Simulation summary

crystal & symmetry & system & functional & remark & result \\
\hline
cyclo[CH2CH2CH2CHCH] adsorbed on Hf/N-terminated HfN(100) & - & - & detailed balance with unit sticking on r2SCAN+rVV10//rev-vdW-DF2 & the same calculation in rev-vdW-DF2 missed its lab check on binding energies & log10 of the desorption rate constant in s⁻¹ (200 °C) 0.4; log10 of the desorption rate constant in s⁻¹ (300 °C) 3.4; log10 of the desorption rate constant in s⁻¹ (400 °C) 5.5 \\
Cl/Au(100) with 0.7 Cl atoms nm⁻² adsorbed on the originally clean surface & - & 1.34 nm² cell & r2SCAN+rVV10 & from a provisional projection & mean ICOHP of the intact back bonds to Au before the modification (surface Au bonded to 1 Cl of the added atoms) -0.71 eV; mean ICOHP of the intact back bonds to Au after the modification (surface Au bonded to 1 Cl of the added atoms) -0.64 eV \\
bare Mo(110) & - & C atom (bonded to H and 2 C, and to Mo of the surface) of intact adsorbed RuCp2, coverage 0.89 per nm² & r2SCAN+rVV10 & partly dissociated, with a bond stretched by over 18% & bond length C-H 1.08 Å; shortest bond length C-C 1.46 Å; longest bond length C-C 1.47 Å; bond length C-Mo (to the surface) 2.14 Å; height above the adsorbate-free surface's top heavy atom 2.2 Å \\
bare Ag(111) & - & ordered monolayer of the alkyne C6H10 (R-C≡CH → RCC* + ½ H2, R = butyl), 5.56 molecules per nm², 2 per cell & optB88-vdW on rev-vdW-DF2 geometries & not checked against measurements & reaction energy per molecule (from the uncoated surface and the gas, negative if favourable) -0.45 eV \\
adsorbed W monomer on Cu(110) stretched biaxially by 1.5% & - & - & transition-state theory on r2SCAN+rVV10 & not checked against measurements; the adatom is metastable, as it's lower once it enters or rearranges the surface; functionals disagree on its spin; the prefactor is assumed, and may be tenfold off; only a scale, as the barrier is under 3 kT & rate per path of exchange with a surface atom (250 °C) 1.8e+11 s⁻¹; rate per path of exchange with a surface atom (400 °C) 3.3e+11 s⁻¹ \\
(101) α-cristobalite SiO2 bearing 4.9 OCH3 groups per nm² & - & etch step (*O)3Si(OCH3) + HF(g) → (*O)3SiF + CH3OH(g) (HF replacing OCH3), 1.63 nm² cell & transition-state theory on rev-vdW-DF2//r2SCAN+rVV10 & r2SCAN+rVV10 missed its lab check on barriers & log10 of the rate of crossing the barrier in s⁻¹ (from the gas at 1 Torr, per free site, 25 °C) -9.5; log10 of the rate of crossing the barrier in s⁻¹ (from the gas at 1 Torr, per free site, 250 °C) -4.6; log10 of the rate of crossing the barrier in s⁻¹ (from the gas at 1 Torr, per free site, 600 °C) -1.9; log10 of the rate constant of crossing the barrier in s⁻¹ (from the adsorbed state, 25 °C) -6.7; log10 of the rate constant of crossing the barrier in s⁻¹ (from the adsorbed state, 250 °C) 1.3; log10 of the rate constant of crossing the barrier in s⁻¹ (from the adsorbed state, 600 °C) 5.5 \\
initially bare Ru(0001), then modified (added Cl: 4.0 per nm²) & - & recoil ejection of RuCl from the surface, kick along the outward normal to the group fragment of 1 Ru and 1 Cl as a whole with ligands that it shared with its neighbours, which has 9 Ru-Ru and 2 Cl-Ru bonds to the surface and whose Ru lies 1.95 Å below the highest atom, 0.76 nm² cell at 0 K, one trajectory after a recoil of 9.425 eV & r2SCAN molecular dynamics & - & magnetic moment within the fragment of 1 Ru and 1 Cl's atomic spheres (at 154.68 fs) 3.17 μB; magnetic moment within the fragment of 1 Ru and 1 Cl's atomic spheres (at 199.32 fs) 3.03 μB; magnetic moment within the fragment of 1 Ru and 1 Cl's atomic spheres (at 257.37 fs) 2.89 μB \\
gaseous CuF(OH) & - & name: fluoro(hydroxo)copper & G0W0@ωB97X-D3(BJ)//ωB97X-D3(BJ) & not checked against measurements & binding energy of occupied level 7 (counted from the highest, with levels of like energy grouped) 13.6 eV; binding energy of occupied level 8 (counted from the highest, with levels of like energy grouped) 13.6 eV; binding energy of occupied level 9 (counted from the highest, with levels of like energy grouped) 13.7 eV; binding energy of occupied level 10 (counted from the highest, with levels of like energy grouped) 14.0 eV; binding energy of occupied level 11 (counted from the highest, with levels of like energy grouped) 14.6 eV; binding energy of occupied level 12 (counted from the highest, with levels of like energy grouped) 14.6 eV \\
amorphous oxide with a metal composition of In:Ga:Zn = 1:2:1 & - & O atom (neighbours Ga at 1.86 Å (which has 4 O), Ga at 1.93 Å (4 O), Ga at 2.14 Å (5 O), Zn at 2.24 Å (6 O)), defect-free, quenched sample 7, 1 eV broadening, energy scale calibrated to ZnO's measured peak & r2SCAN with half a core hole & not checked against measurements; a learned potential made the glass & peak cross-section of the O K-edge absorption (1st of 3 peaks) 1.42 Mb; peak cross-section of the O K-edge absorption (2nd of 3 peaks) 1.06 Mb; peak cross-section of the O K-edge absorption (3rd of 3 peaks) 1.05 Mb \\
ordered Ga0.75Al0.25P & No. 215 & Ni dopant on a Ga site (NiGa), an ordered alloy & DD-RSH-CAM & this method missed its lab check on levels & emission width at 300 K (electron capture at charge 0) 0.22 eV \\
Gd-doped polar orthorhombic HfO2 (Pca2₁) with Gd on 6.25% of cation sites and charge-compensating vacancies on 1.56% of O sites & - & (111) film at -3% biaxial strain, one quasi-random Hf30Gd2O63 cell, uniform polarization reversal with oxygen crossing the cation planes, through Pbcm & PBEsol & not checked against measurements & switching barrier 139.1 meV per formula unit; energy of the reversed state relative to the start, with the dopants left in place 11.8 meV per formula unit; spontaneous polarization (half the charge switched along c) 65.9 μC/cm² \\
niobium disilicide (NbSi2) & No. 180 & O_{i} migration, in the fastest direction, within the (001) plane, under 1 bar each of H2O and H2, as if the solution stayed dilute and no compound formed & PBEsol + harmonic transition-state theory on rescaled r2SCAN geometries and vibrations & not checked against measurements; reaching this path from the most stable site may cost more & log10 of the permeability in atoms/(m s) (100 °C) -14.7; log10 of the permeability in atoms/(m s) (400 °C) 0.5; log10 of the permeability in atoms/(m s) (800 °C) 7.8 \\